Relaxed structures from a DFT study of the etch step *Ga + *OH + HF(g) + HF(g) → *Ga-F + HF(g) + H2O(g) (HF turning OH into H2O, with a second HF as the proton's relay) on GaN(0001), with OH on three in four of the top Ga atoms and H2O on the rest

They can include metastable forms and reference structures, such as a clean host or a free molecule. Learned potentials proposed many of the starting structures, and made any amorphous part.

A slab (F2Ga48H26N48O12), relaxed in r2SCAN+rVV10 with the first 57 atoms held:
136
Lattice="11.0056 0 0 -5.5028 9.5311 0 0 0 27.5" pbc="T T F"
H 1.828 0.011 6
H -0.904 1.588 6.001
H 1.827 3.166 6.001
H 7.331 3.188 6
H 4.599 4.765 6.001
H 7.33 6.343 6
H 1.828 6.365 6.001
H -0.904 7.942 6.001
H 1.828 9.52 6.001
N 7.339 0.003 7.021
N 4.586 1.588 6.954
N 10.085 1.588 7.021
N 1.836 3.18 7.021
N 7.339 3.174 7.02
N -0.917 4.766 6.954
N 4.582 4.765 7.021
N -3.667 6.357 7.02
N 1.836 6.351 7.021
N -0.921 7.942 7.021
N 4.586 7.943 6.954
N -3.667 9.528 7.02
Ga 3.708 0.068 7.604
Ga 0.917 1.588 7.64
Ga 6.341 1.589 7.604
Ga 3.708 3.109 7.604
Ga -1.795 3.245 7.604
Ga 0.839 4.766 7.604
Ga 6.42 4.765 7.64
Ga -1.795 6.286 7.604
Ga 3.708 6.422 7.604
Ga 0.917 7.943 7.641
Ga 6.342 7.943 7.604
Ga 3.708 9.463 7.603
N 3.668 0 9.56
N 9.171 0 9.56
N 0.917 1.589 9.56
N 6.42 1.589 9.56
N -1.834 3.177 9.56
N 3.668 3.177 9.56
N 0.917 4.766 9.56
N 6.42 4.766 9.56
N -1.834 6.354 9.56
N 3.668 6.354 9.56
N -4.586 7.943 9.56
N 0.917 7.943 9.56
Ga 1.834 0 10.198
Ga 7.337 0 10.198
Ga -0.917 1.589 10.198
Ga 4.586 1.589 10.198
Ga 1.834 3.177 10.198
Ga 7.337 3.177 10.198
Ga -0.917 4.766 10.198
Ga 4.586 4.766 10.198
Ga -3.669 6.354 10.198
Ga 1.834 6.354 10.198
Ga -0.917 7.943 10.198
Ga 4.586 7.943 10.198
N -0.917 1.602 12.131
N 4.589 1.591 12.14
N 1.833 3.176 12.143
N 7.331 3.167 12.14
N -0.914 4.77 12.145
N 4.585 4.776 12.138
N 7.341 6.344 12.133
N -0.9 7.95 12.142
N 4.583 7.948 12.143
N -3.672 9.523 12.129
N 1.828 6.354 12.158
N 1.828 9.52 12.152
Ga 3.666 0.002 12.778
Ga 9.172 0.018 12.778
Ga 0.915 1.577 12.773
Ga 6.417 1.577 12.808
Ga 3.675 3.181 12.775
Ga 9.164 3.187 12.792
Ga 0.914 4.761 12.801
Ga 6.42 4.756 12.78
Ga -1.825 6.368 12.778
Ga 3.666 6.362 12.793
Ga 0.92 7.939 12.839
Ga 6.422 7.931 12.769
N 3.653 0.006 14.701
N 9.189 0.038 14.71
N 0.923 1.563 14.699
N 3.679 3.194 14.714
N 9.153 3.2 14.731
N 6.418 4.752 14.713
N -1.828 6.382 14.708
N 3.673 6.379 14.749
N 6.424 7.911 14.718
N 6.41 1.561 14.763
N 0.917 4.743 14.773
N 0.926 7.921 14.819
Ga 1.847 3.139 15.294
Ga 7.348 6.328 15.297
Ga 4.595 7.977 15.297
Ga -0.902 1.631 15.37
Ga 4.565 1.585 15.363
Ga 7.32 3.161 15.394
Ga -0.934 4.781 15.374
Ga 4.596 4.775 15.365
Ga 1.849 6.324 15.417
Ga -0.938 7.97 15.412
Ga -3.665 9.516 15.362
Ga 1.867 9.528 15.418
O -0.553 1.918 17.148
O -1.132 5.26 17.14
O 7.829 0.081 17.196
O 4.27 1.699 17.19
O 1.998 2.851 17.186
O 7.235 3.316 17.215
O 4.503 4.987 17.184
O -3.471 6.062 17.205
O 4.722 8.316 17.197
O -1.173 8.388 17.181
O -3.921 9.366 17.184
H -2.465 5.738 17.335
O 2.058 6.096 17.277
H 2.854 2.299 17.356
H 2.986 5.77 17.434
H 5.626 8.77 17.381
H 3.954 8.906 17.434
H 4.315 0.786 17.531
H 1.181 2.392 17.505
H 7.003 5.287 17.484
H 6.995 2.483 17.636
H -3.181 8.865 17.564
H 9.673 2.17 17.655
H 4.713 4.178 17.668
H -0.623 7.897 17.808
H 1.733 9.155 17.816
H -0.648 4.812 17.854
H 1.54 7.083 18.176
H 1.278 5.094 18.274
F 1.058 7.759 18.731
F 0.734 4.612 18.905

A slab (F2Ga48H26N48O12), relaxed in r2SCAN+rVV10 with the first 57 atoms held:
136
Lattice="11.0056 0 0 -5.5028 9.5311 0 0 0 27.5" pbc="T T F"
H 1.828 0.011 6
H -0.904 1.588 6.001
H 1.827 3.166 6.001
H 7.331 3.188 6
H 4.599 4.765 6.001
H 7.33 6.343 6
H 1.828 6.365 6.001
H -0.904 7.942 6.001
H 1.828 9.52 6.001
N 7.339 0.003 7.021
N 4.586 1.588 6.954
N 10.085 1.588 7.021
N 1.836 3.18 7.021
N 7.339 3.174 7.02
N -0.917 4.766 6.954
N 4.582 4.765 7.021
N -3.667 6.357 7.02
N 1.836 6.351 7.021
N -0.921 7.942 7.021
N 4.586 7.943 6.954
N -3.667 9.528 7.02
Ga 3.708 0.068 7.604
Ga 0.917 1.588 7.64
Ga 6.341 1.589 7.604
Ga 3.708 3.109 7.604
Ga -1.795 3.245 7.604
Ga 0.839 4.766 7.604
Ga 6.42 4.765 7.64
Ga -1.795 6.286 7.604
Ga 3.708 6.422 7.604
Ga 0.917 7.943 7.641
Ga 6.342 7.943 7.604
Ga 3.708 9.463 7.603
N 3.668 0 9.56
N 9.171 0 9.56
N 0.917 1.589 9.56
N 6.42 1.589 9.56
N -1.834 3.177 9.56
N 3.668 3.177 9.56
N 0.917 4.766 9.56
N 6.42 4.766 9.56
N -1.834 6.354 9.56
N 3.668 6.354 9.56
N -4.586 7.943 9.56
N 0.917 7.943 9.56
Ga 1.834 0 10.198
Ga 7.337 0 10.198
Ga -0.917 1.589 10.198
Ga 4.586 1.589 10.198
Ga 1.834 3.177 10.198
Ga 7.337 3.177 10.198
Ga -0.917 4.766 10.198
Ga 4.586 4.766 10.198
Ga -3.669 6.354 10.198
Ga 1.834 6.354 10.198
Ga -0.917 7.943 10.198
Ga 4.586 7.943 10.198
N -0.913 1.597 12.128
N 4.586 1.597 12.147
N 1.837 3.178 12.15
N 7.329 3.16 12.136
N -0.914 4.767 12.14
N 4.587 4.777 12.141
N 7.342 6.343 12.133
N 4.582 7.943 12.141
N -0.905 7.952 12.141
N -3.672 9.526 12.13
N 1.829 9.524 12.149
N 1.827 6.355 12.157
Ga 3.665 0.006 12.783
Ga 9.174 0.015 12.773
Ga 0.916 1.579 12.777
Ga 6.414 1.577 12.816
Ga 3.679 3.189 12.792
Ga 9.164 3.18 12.782
Ga 6.425 4.749 12.779
Ga 0.909 4.763 12.801
Ga -1.823 6.362 12.774
Ga 3.664 6.359 12.796
Ga 0.917 7.944 12.828
Ga 6.423 7.933 12.764
N 3.651 0.015 14.709
N 9.196 0.028 14.701
N 0.924 1.57 14.711
N 3.682 3.217 14.747
N 9.157 3.183 14.706
N 6.434 4.74 14.705
N -1.822 6.372 14.707
N 6.427 7.915 14.709
N 6.401 1.56 14.777
N 0.904 4.751 14.774
N 3.66 6.378 14.758
N 0.917 7.938 14.794
Ga 1.84 3.151 15.284
Ga -3.651 6.332 15.275
Ga 4.6 7.97 15.296
Ga 7.377 0.002 15.412
Ga -0.909 1.621 15.369
Ga 4.559 1.59 15.385
Ga 7.343 3.154 15.405
Ga -0.958 4.766 15.378
Ga 4.622 4.799 15.388
Ga 1.826 6.347 15.397
Ga -0.942 7.97 15.395
Ga -3.666 9.517 15.37
O 4.218 1.77 17.196
O -0.636 1.923 17.161
O 1.963 2.93 17.221
O 7.518 3.083 17.217
O -1.208 5.022 17.188
O 4.993 5.008 17.179
O 7.393 6.133 17.198
O -1.248 8.251 17.169
O 4.739 8.253 17.201
O -3.93 9.403 17.191
O 2.395 9.372 17.161
O 1.93 6.124 17.265
H 2.856 2.395 17.378
H -2.765 5.62 17.401
H 6.572 5.603 17.429
H 3.919 8.785 17.443
H 5.611 8.755 17.385
H 1.186 2.393 17.509
H 1.681 5.219 17.503
H 9.514 1.962 17.615
H -1.199 4.17 17.641
H -3.187 8.893 17.558
H 4.383 0.951 17.689
H 6.676 2.93 17.664
H 4.289 5.448 17.669
H -0.845 7.61 17.769
H 7.282 0.128 17.853
H 1.292 6.837 18.179
F 0.724 7.282 18.947
F 6.043 0.19 19.127
H 0.584 8.758 19.117

A slab (F2Ga48H26N48O12), relaxed in r2SCAN+rVV10 with the first 57 atoms held:
136
Lattice="11.0056 0 0 -5.5028 9.5311 0 0 0 27.5" pbc="T T F"
H 1.828 0.011 6
H -0.904 1.588 6.001
H 1.827 3.166 6.001
H 7.331 3.188 6
H 4.599 4.765 6.001
H 7.33 6.343 6
H 1.828 6.365 6.001
H -0.904 7.942 6.001
H 1.828 9.52 6.001
N 7.339 0.003 7.021
N 4.586 1.588 6.954
N 10.085 1.588 7.021
N 1.836 3.18 7.021
N 7.339 3.174 7.02
N -0.917 4.766 6.954
N 4.582 4.765 7.021
N -3.667 6.357 7.02
N 1.836 6.351 7.021
N -0.921 7.942 7.021
N 4.586 7.943 6.954
N -3.667 9.528 7.02
Ga 3.708 0.068 7.604
Ga 0.917 1.588 7.64
Ga 6.341 1.589 7.604
Ga 3.708 3.109 7.604
Ga -1.795 3.245 7.604
Ga 0.839 4.766 7.604
Ga 6.42 4.765 7.64
Ga -1.795 6.286 7.604
Ga 3.708 6.422 7.604
Ga 0.917 7.943 7.641
Ga 6.342 7.943 7.604
Ga 3.708 9.463 7.603
N 3.668 0 9.56
N 9.171 0 9.56
N 0.917 1.589 9.56
N 6.42 1.589 9.56
N -1.834 3.177 9.56
N 3.668 3.177 9.56
N 0.917 4.766 9.56
N 6.42 4.766 9.56
N -1.834 6.354 9.56
N 3.668 6.354 9.56
N -4.586 7.943 9.56
N 0.917 7.943 9.56
Ga 1.834 0 10.198
Ga 7.337 0 10.198
Ga -0.917 1.589 10.198
Ga 4.586 1.589 10.198
Ga 1.834 3.177 10.198
Ga 7.337 3.177 10.198
Ga -0.917 4.766 10.198
Ga 4.586 4.766 10.198
Ga -3.669 6.354 10.198
Ga 1.834 6.354 10.198
Ga -0.917 7.943 10.198
Ga 4.586 7.943 10.198
N 1.84 0 12.139
N -0.918 1.602 12.138
N 4.589 1.597 12.137
N 1.834 3.174 12.131
N 7.347 3.175 12.148
N 4.592 4.77 12.139
N 1.832 6.35 12.138
N 7.333 6.352 12.149
N -0.921 7.933 12.146
N 4.59 7.953 12.136
N 1.822 9.516 12.135
N -0.921 4.766 12.157
Ga 3.683 0.006 12.778
Ga 9.163 0.013 12.767
Ga 0.917 1.59 12.777
Ga 6.423 1.582 12.782
Ga -1.829 3.181 12.825
Ga 3.665 3.182 12.78
Ga 0.919 4.757 12.794
Ga 6.425 4.758 12.793
Ga -1.842 6.349 12.818
Ga 3.668 6.366 12.766
Ga -4.586 7.946 12.785
Ga 0.909 7.926 12.801
N 3.692 0.021 14.716
N 9.154 0.021 14.689
N 0.922 1.584 14.703
N 6.428 1.568 14.717
N 3.666 3.199 14.721
N 0.931 4.743 14.727
N 6.424 4.744 14.739
N 3.683 6.381 14.706
N 0.899 7.901 14.746
N -4.592 7.963 14.747
N -1.826 3.18 14.804
N -1.861 6.345 14.778
Ga 1.854 0.018 15.293
Ga 4.585 4.778 15.301
Ga 4.568 7.976 15.307
Ga -0.901 1.574 15.39
Ga 4.604 1.616 15.37
Ga 7.333 3.146 15.374
Ga 1.839 3.163 15.385
Ga -0.883 4.776 15.425
Ga 1.848 6.327 15.379
Ga 7.309 6.356 15.407
Ga -0.933 7.945 15.386
Ga 1.824 9.505 15.351
O 2.116 0.121 17.209
O -0.548 1.242 17.158
O 4.819 1.876 17.177
O 2.072 2.815 17.191
O 7.192 3.017 17.248
O -0.489 4.906 17.207
O 4.585 5.086 17.205
O 2.19 6.119 17.176
O 6.802 6.447 17.166
O -1.141 8.195 17.201
O 4.359 8.244 17.216
O 2.026 9.335 17.164
H 2.124 1.099 17.43
H 6.267 2.662 17.41
H 3.696 5.523 17.418
H 5.379 5.703 17.379
H 3.376 8.466 17.366
H -2.52 9.202 17.437
H 4.761 9.17 17.361
H 4.066 2.365 17.543
H 1.425 5.702 17.602
H 1.208 9.111 17.625
H 1.279 3.065 17.684
H -1.046 7.374 17.698
H 9.816 1.53 17.834
H -1.227 4.772 17.823
H 7.381 6.009 17.812
H 7.679 4.006 18.09
H 7.994 2.105 18.314
F 8.161 4.714 18.642
F 8.6 1.809 18.998

A slab (Ga48H24N48O12), relaxed in r2SCAN+rVV10 with the first 57 atoms held:
132
Lattice="11.0056 0 0 -5.5028 9.5311 0 0 0 25" pbc="T T F"
H 1.828 0.011 6
H -0.904 1.588 6.001
H 1.827 3.166 6.001
H 7.331 3.188 6
H 4.599 4.765 6.001
H 7.33 6.343 6
H 1.828 6.365 6.001
H -0.904 7.942 6.001
H 1.828 9.52 6.001
N 7.339 0.003 7.021
N 4.586 1.588 6.954
N 10.085 1.588 7.021
N 1.836 3.18 7.021
N 7.339 3.174 7.02
N -0.917 4.766 6.954
N 4.582 4.765 7.021
N -3.667 6.357 7.02
N 1.836 6.351 7.021
N -0.921 7.942 7.021
N 4.586 7.943 6.954
N -3.667 9.528 7.02
Ga 3.708 0.068 7.604
Ga 0.917 1.588 7.64
Ga 6.341 1.589 7.604
Ga 3.708 3.109 7.604
Ga -1.795 3.245 7.604
Ga 0.839 4.766 7.604
Ga 6.42 4.765 7.64
Ga -1.795 6.286 7.604
Ga 3.708 6.422 7.604
Ga 0.917 7.943 7.641
Ga 6.342 7.943 7.604
Ga 3.708 9.463 7.604
N 3.668 0 9.56
N 9.171 0 9.56
N 0.917 1.589 9.56
N 6.42 1.589 9.56
N -1.834 3.177 9.56
N 3.668 3.177 9.56
N 0.917 4.766 9.56
N 6.42 4.766 9.56
N -1.834 6.354 9.56
N 3.668 6.354 9.56
N -4.586 7.943 9.56
N 0.917 7.943 9.56
Ga 1.834 0 10.198
Ga 7.337 0 10.198
Ga -0.917 1.589 10.198
Ga 4.586 1.589 10.198
Ga 1.834 3.177 10.198
Ga 7.337 3.177 10.198
Ga -0.917 4.766 10.198
Ga 4.586 4.766 10.198
Ga -3.669 6.354 10.198
Ga 1.834 6.354 10.198
Ga -0.917 7.943 10.198
Ga 4.586 7.943 10.198
N -0.913 1.602 12.133
N 1.836 3.172 12.144
N 7.335 3.163 12.143
N -0.916 4.775 12.141
N 4.587 4.769 12.142
N 7.339 6.341 12.134
N 1.828 6.356 12.142
N -0.913 7.942 12.145
N 4.585 7.955 12.136
N -3.667 9.526 12.132
N 1.825 9.527 12.149
N 4.588 1.59 12.153
Ga 9.168 0.022 12.772
Ga 0.918 1.576 12.78
Ga 6.418 1.581 12.822
Ga -1.833 3.191 12.792
Ga 3.671 3.178 12.785
Ga 0.914 4.764 12.789
Ga 6.428 4.753 12.783
Ga -1.836 6.358 12.803
Ga 3.665 6.368 12.764
Ga -4.579 7.931 12.768
Ga 0.914 7.938 12.816
Ga -1.836 9.528 12.791
N 9.179 0.041 14.706
N 0.928 1.568 14.714
N -1.833 3.204 14.725
N 6.422 4.735 14.716
N 0.921 4.752 14.736
N -1.849 6.361 14.746
N 3.676 6.387 14.709
N 6.424 7.918 14.702
N -1.846 9.53 14.725
N 6.411 1.567 14.793
N 3.672 3.198 14.752
N 0.917 7.921 14.768
Ga 1.825 3.161 15.304
Ga 4.599 4.793 15.284
Ga 4.598 7.981 15.265
Ga -0.904 1.626 15.365
Ga 4.563 1.578 15.39
Ga 7.353 3.163 15.402
Ga -0.921 4.78 15.403
Ga 1.848 6.335 15.39
Ga 7.324 6.337 15.382
Ga -0.934 7.947 15.399
Ga -3.672 9.508 15.373
Ga 1.857 9.506 15.403
O 4.236 1.659 17.211
O -0.657 1.837 17.173
O 1.918 2.853 17.225
O 7.592 3.252 17.219
O -0.752 5.107 17.201
O 4.613 5.069 17.2
O 2.197 6.106 17.186
O 6.98 6.247 17.2
O -1.009 8.172 17.217
O 4.659 8.234 17.187
O -3.968 9.385 17.194
O 2.245 9.368 17.201
H 2.766 2.306 17.396
H 3.746 5.534 17.426
H 5.433 5.631 17.395
H 3.827 8.746 17.421
H 5.51 8.753 17.386
H 1.112 2.34 17.487
H 4.286 0.765 17.585
H 9.503 2.066 17.586
H 7.471 5.49 17.558
H 1.445 5.673 17.615
H -0.977 7.307 17.65
H -3.343 8.749 17.574
H 6.882 2.821 17.708
H -1.03 4.351 17.729
H 1.566 8.876 17.68

A slab (F2Ga48H26N48O12), relaxed in r2SCAN+rVV10 with the first 57 atoms held:
136
Lattice="11.0056 0 0 -5.5028 9.5311 0 0 0 25" pbc="T T F"
H 1.828 0.011 6
H -0.904 1.588 6.001
H 1.827 3.166 6.001
H 7.331 3.188 6
H 4.599 4.765 6.001
H 7.33 6.343 6
H 1.828 6.365 6.001
H -0.904 7.942 6.001
H 1.828 9.52 6.001
N 7.339 0.003 7.021
N 4.586 1.588 6.954
N 10.085 1.588 7.021
N 1.836 3.18 7.021
N 7.339 3.174 7.02
N -0.917 4.766 6.954
N 4.582 4.765 7.021
N -3.667 6.357 7.02
N 1.836 6.351 7.021
N -0.921 7.942 7.021
N 4.586 7.943 6.954
N -3.667 9.528 7.02
Ga 3.708 0.068 7.604
Ga 0.917 1.588 7.64
Ga 6.341 1.589 7.604
Ga 3.708 3.109 7.604
Ga -1.795 3.245 7.604
Ga 0.839 4.766 7.604
Ga 6.42 4.765 7.64
Ga -1.795 6.286 7.604
Ga 3.708 6.422 7.604
Ga 0.917 7.943 7.641
Ga 6.342 7.943 7.604
Ga 3.708 9.463 7.604
N 3.668 0 9.56
N 9.171 0 9.56
N 0.917 1.589 9.56
N 6.42 1.589 9.56
N -1.834 3.177 9.56
N 3.668 3.177 9.56
N 0.917 4.766 9.56
N 6.42 4.766 9.56
N -1.834 6.354 9.56
N 3.668 6.354 9.56
N -4.586 7.943 9.56
N 0.917 7.943 9.56
Ga 1.834 0 10.198
Ga 7.337 0 10.198
Ga -0.917 1.589 10.198
Ga 4.586 1.589 10.198
Ga 1.834 3.177 10.198
Ga 7.337 3.177 10.198
Ga -0.917 4.766 10.198
Ga 4.586 4.766 10.198
Ga -3.669 6.354 10.198
Ga 1.834 6.354 10.198
Ga -0.917 7.943 10.198
Ga 4.586 7.943 10.198
N -0.917 1.602 12.131
N 4.589 1.591 12.14
N 1.833 3.176 12.143
N 7.331 3.167 12.14
N -0.914 4.77 12.145
N 4.585 4.776 12.138
N 7.341 6.344 12.133
N -0.9 7.95 12.142
N 4.583 7.948 12.143
N -3.672 9.523 12.129
N 1.828 6.354 12.158
N 1.828 9.52 12.152
Ga 3.666 0.002 12.778
Ga 9.172 0.018 12.778
Ga 0.915 1.577 12.773
Ga 6.417 1.577 12.808
Ga 3.675 3.181 12.775
Ga 9.164 3.187 12.792
Ga 0.914 4.761 12.801
Ga 6.42 4.756 12.78
Ga -1.825 6.368 12.778
Ga 3.666 6.362 12.793
Ga 0.92 7.939 12.839
Ga 6.422 7.931 12.769
N 3.653 0.006 14.701
N 9.19 0.038 14.709
N 0.923 1.563 14.699
N 3.679 3.194 14.714
N 9.153 3.2 14.731
N 6.418 4.752 14.713
N -1.828 6.382 14.708
N 3.673 6.379 14.749
N 6.425 7.911 14.718
N 6.41 1.561 14.763
N 0.917 4.743 14.773
N 0.926 7.921 14.819
Ga 1.847 3.139 15.294
Ga 7.348 6.328 15.297
Ga 4.595 7.977 15.297
Ga -0.902 1.631 15.37
Ga 4.566 1.585 15.363
Ga 7.32 3.161 15.394
Ga -0.934 4.781 15.374
Ga 4.596 4.775 15.365
Ga 1.849 6.324 15.416
Ga -0.938 7.97 15.412
Ga -3.665 9.516 15.362
Ga 1.868 9.528 15.418
O -0.553 1.919 17.148
O -1.133 5.26 17.14
O 7.829 0.081 17.196
O 4.27 1.699 17.19
O 1.998 2.851 17.186
O 7.236 3.316 17.215
O 4.504 4.988 17.184
O -3.471 6.062 17.205
O 4.722 8.316 17.197
O -1.173 8.388 17.181
O -3.921 9.366 17.184
H -2.465 5.738 17.335
O 2.058 6.096 17.277
H 2.854 2.299 17.356
H 2.986 5.77 17.434
H 5.626 8.77 17.381
H 3.954 8.906 17.434
H 4.315 0.785 17.531
H 1.182 2.392 17.505
H 7.003 5.287 17.484
H 6.995 2.483 17.636
H -3.181 8.865 17.565
H 9.673 2.17 17.655
H 4.713 4.179 17.668
H -0.623 7.897 17.808
H 1.733 9.156 17.816
H -0.649 4.811 17.854
H 1.54 7.083 18.175
H 1.278 5.094 18.274
F 1.058 7.759 18.731
F 0.734 4.612 18.905

A slab (F2Ga48H26N48O12), relaxed in r2SCAN+rVV10 with the first 57 atoms held:
136
Lattice="11.0056 0 0 -5.5028 9.5311 0 0 0 25" pbc="T T F"
H 1.828 0.011 6
H -0.904 1.588 6.001
H 1.827 3.166 6.001
H 7.331 3.188 6
H 4.599 4.765 6.001
H 7.33 6.343 6
H 1.828 6.365 6.001
H -0.904 7.942 6.001
H 1.828 9.52 6.001
N 7.339 0.003 7.021
N 4.586 1.588 6.954
N 10.085 1.588 7.021
N 1.836 3.18 7.021
N 7.339 3.174 7.02
N -0.917 4.766 6.954
N 4.582 4.765 7.021
N -3.667 6.357 7.02
N 1.836 6.351 7.021
N -0.921 7.942 7.021
N 4.586 7.943 6.954
N -3.667 9.528 7.02
Ga 3.708 0.068 7.604
Ga 0.917 1.588 7.64
Ga 6.341 1.589 7.604
Ga 3.708 3.109 7.604
Ga -1.795 3.245 7.604
Ga 0.839 4.766 7.604
Ga 6.42 4.765 7.64
Ga -1.795 6.286 7.604
Ga 3.708 6.422 7.604
Ga 0.917 7.943 7.641
Ga 6.342 7.943 7.604
Ga 3.708 9.463 7.604
N 3.668 0 9.56
N 9.171 0 9.56
N 0.917 1.589 9.56
N 6.42 1.589 9.56
N -1.834 3.177 9.56
N 3.668 3.177 9.56
N 0.917 4.766 9.56
N 6.42 4.766 9.56
N -1.834 6.354 9.56
N 3.668 6.354 9.56
N -4.586 7.943 9.56
N 0.917 7.943 9.56
Ga 1.834 0 10.198
Ga 7.337 0 10.198
Ga -0.917 1.589 10.198
Ga 4.586 1.589 10.198
Ga 1.834 3.177 10.198
Ga 7.337 3.177 10.198
Ga -0.917 4.766 10.198
Ga 4.586 4.766 10.198
Ga -3.669 6.354 10.198
Ga 1.834 6.354 10.198
Ga -0.917 7.943 10.198
Ga 4.586 7.943 10.198
N -0.912 1.597 12.128
N 4.586 1.597 12.147
N 1.837 3.178 12.15
N 7.329 3.16 12.136
N -0.914 4.767 12.14
N 4.587 4.777 12.141
N 7.342 6.343 12.133
N 4.582 7.943 12.141
N -0.905 7.952 12.141
N -3.671 9.526 12.13
N 1.829 9.524 12.149
N 1.827 6.355 12.157
Ga 3.665 0.006 12.783
Ga 9.174 0.015 12.773
Ga 0.916 1.579 12.777
Ga 6.414 1.577 12.816
Ga 3.679 3.189 12.792
Ga 9.164 3.18 12.782
Ga 6.425 4.749 12.779
Ga 0.909 4.763 12.801
Ga -1.823 6.362 12.774
Ga 3.664 6.36 12.796
Ga 0.917 7.944 12.828
Ga 6.423 7.933 12.764
N 3.652 0.015 14.709
N 9.196 0.028 14.701
N 0.924 1.57 14.711
N 3.682 3.217 14.747
N 9.157 3.183 14.706
N 6.434 4.74 14.705
N -1.822 6.373 14.707
N 6.427 7.915 14.709
N 6.401 1.56 14.777
N 0.904 4.751 14.774
N 3.66 6.378 14.758
N 0.918 7.938 14.794
Ga 1.84 3.151 15.284
Ga -3.651 6.332 15.275
Ga 4.6 7.97 15.296
Ga 7.377 0.002 15.412
Ga -0.909 1.621 15.369
Ga 4.559 1.59 15.385
Ga 7.343 3.154 15.405
Ga -0.958 4.766 15.378
Ga 4.622 4.799 15.388
Ga 1.826 6.347 15.397
Ga -0.942 7.97 15.395
Ga -3.666 9.517 15.37
O 4.218 1.77 17.196
O -0.636 1.923 17.161
O 1.963 2.93 17.221
O 7.518 3.083 17.216
O -1.208 5.023 17.187
O 4.994 5.008 17.178
O 7.393 6.133 17.198
O -1.248 8.251 17.169
O 4.739 8.253 17.201
O -3.93 9.403 17.191
O 2.396 9.373 17.161
O 1.93 6.124 17.265
H 2.856 2.395 17.378
H -2.764 5.621 17.401
H 6.572 5.604 17.428
H 3.919 8.785 17.443
H 5.611 8.755 17.385
H 1.186 2.393 17.509
H 1.682 5.219 17.503
H 9.515 1.962 17.615
H -1.199 4.17 17.641
H -3.186 8.893 17.558
H 4.383 0.951 17.689
H 6.677 2.931 17.664
H 4.289 5.447 17.669
H -0.845 7.609 17.769
H 7.282 0.128 17.853
H 1.292 6.837 18.179
F 0.725 7.282 18.947
F 6.043 0.191 19.127
H 0.584 8.759 19.116

A slab (F2Ga48H26N48O12), relaxed in r2SCAN+rVV10 with the first 57 atoms held:
136
Lattice="11.0056 0 0 -5.5028 9.5311 0 0 0 25" pbc="T T F"
H 1.828 0.011 6
H -0.904 1.588 6.001
H 1.827 3.166 6.001
H 7.331 3.188 6
H 4.599 4.765 6.001
H 7.33 6.343 6
H 1.828 6.365 6.001
H -0.904 7.942 6.001
H 1.828 9.52 6.001
N 7.339 0.003 7.021
N 4.586 1.588 6.954
N 10.085 1.588 7.021
N 1.836 3.18 7.021
N 7.339 3.174 7.02
N -0.917 4.766 6.954
N 4.582 4.765 7.021
N -3.667 6.357 7.02
N 1.836 6.351 7.021
N -0.921 7.942 7.021
N 4.586 7.943 6.954
N -3.667 9.528 7.02
Ga 3.708 0.068 7.604
Ga 0.917 1.588 7.64
Ga 6.341 1.589 7.604
Ga 3.708 3.109 7.604
Ga -1.795 3.245 7.604
Ga 0.839 4.766 7.604
Ga 6.42 4.765 7.64
Ga -1.795 6.286 7.604
Ga 3.708 6.422 7.604
Ga 0.917 7.943 7.641
Ga 6.342 7.943 7.604
Ga 3.708 9.463 7.604
N 3.668 0 9.56
N 9.171 0 9.56
N 0.917 1.589 9.56
N 6.42 1.589 9.56
N -1.834 3.177 9.56
N 3.668 3.177 9.56
N 0.917 4.766 9.56
N 6.42 4.766 9.56
N -1.834 6.354 9.56
N 3.668 6.354 9.56
N -4.586 7.943 9.56
N 0.917 7.943 9.56
Ga 1.834 0 10.198
Ga 7.337 0 10.198
Ga -0.917 1.589 10.198
Ga 4.586 1.589 10.198
Ga 1.834 3.177 10.198
Ga 7.337 3.177 10.198
Ga -0.917 4.766 10.198
Ga 4.586 4.766 10.198
Ga -3.669 6.354 10.198
Ga 1.834 6.354 10.198
Ga -0.917 7.943 10.198
Ga 4.586 7.943 10.198
N 1.84 0 12.139
N -0.918 1.602 12.138
N 4.589 1.597 12.137
N 1.834 3.174 12.131
N 7.347 3.175 12.148
N 4.592 4.77 12.139
N 1.832 6.35 12.138
N 7.333 6.352 12.149
N -0.921 7.933 12.146
N 4.59 7.953 12.136
N 1.822 9.516 12.135
N -0.921 4.766 12.157
Ga 3.683 0.006 12.778
Ga 9.163 0.013 12.767
Ga 0.917 1.59 12.777
Ga 6.423 1.582 12.782
Ga -1.829 3.181 12.825
Ga 3.665 3.182 12.78
Ga 0.919 4.757 12.794
Ga 6.425 4.758 12.793
Ga -1.842 6.349 12.818
Ga 3.668 6.366 12.766
Ga -4.585 7.946 12.785
Ga 0.909 7.926 12.801
N 3.692 0.021 14.716
N 9.154 0.021 14.689
N 0.922 1.584 14.703
N 6.428 1.568 14.717
N 3.666 3.199 14.721
N 0.931 4.743 14.727
N 6.424 4.744 14.739
N 3.683 6.381 14.705
N 0.899 7.901 14.746
N -4.592 7.963 14.747
N -1.826 3.18 14.804
N -1.861 6.345 14.778
Ga 1.854 0.018 15.293
Ga 4.585 4.778 15.301
Ga 4.568 7.976 15.307
Ga -0.901 1.574 15.39
Ga 4.604 1.616 15.37
Ga 7.334 3.146 15.374
Ga 1.839 3.163 15.385
Ga -0.883 4.776 15.425
Ga 1.849 6.327 15.379
Ga 7.309 6.356 15.408
Ga -0.933 7.945 15.386
Ga 1.824 9.505 15.351
O 2.116 0.121 17.209
O -0.548 1.242 17.158
O 4.819 1.876 17.177
O 2.073 2.815 17.191
O 7.193 3.017 17.248
O -0.489 4.906 17.207
O 4.586 5.086 17.205
O 2.19 6.119 17.175
O 6.802 6.447 17.166
O -1.141 8.195 17.201
O 4.359 8.244 17.216
O 2.026 9.335 17.164
H 2.124 1.099 17.43
H 6.268 2.662 17.41
H 3.697 5.523 17.418
H 5.38 5.703 17.379
H 3.376 8.466 17.366
H -2.52 9.202 17.437
H 4.761 9.169 17.361
H 4.066 2.365 17.543
H 1.425 5.703 17.602
H 1.208 9.112 17.625
H 1.28 3.066 17.684
H -1.045 7.374 17.698
H 9.816 1.53 17.834
H -1.227 4.772 17.823
H 7.382 6.009 17.812
H 7.679 4.006 18.09
H 7.995 2.104 18.314
F 8.161 4.713 18.642
F 8.6 1.809 18.998
